Task: estimate the r2SCAN result for TaNb5W2(1 0 0) (I4/mmm, tetragonal) (slab thickness = 9.1 Å).
Answer: DOS near E_F (about ±0.2 eV) 0.945 states/eV per atom